DFT results

1. Li5YbMgBi3 (I4mm): DFT-r2SCAN ρ_calc 6.40 g cm⁻³, energy above the convex hull of competing phases 40 meV atom⁻¹, cohesion energy 2.49 eV per atom, Fermi-level density of states 0.40 per eV per atom
2. Ta₂Nb₃Si₃B (P6₃/mcm): DFT-PBE ΔEf -0.7 eV per atom
3. rock-salt SiC, spin-restricted: DFT-r2SCAN bulk modulus 270 GPa; vs lab value: SiC (phase not stated): bulk modulus = 210 GPa (polycrystal, 298 K)
4. Na₃Fe₄O₈ (C2/m): r2SCAN+U ΔEf -1.7 eV per atom
5. RbAg(CN)₂ (I4/mcm): DFT-HSE06 calculated bandgap 2.9 eV
6. Na₄NiPd₃F₁₂ (R3): r2SCAN+U ΔEf -2.2 eV per atom
7. Sc₂Hf₅O₁₃ (Cm): DFT-PBE ρ_calc 6.96 g cm⁻³, cohesion energy 7.48 eV per atom
8. In₂AlN₃ (Cmc2₁): an optimally tuned hybrid with spin-orbit coupling calculated bandgap 2.2 eV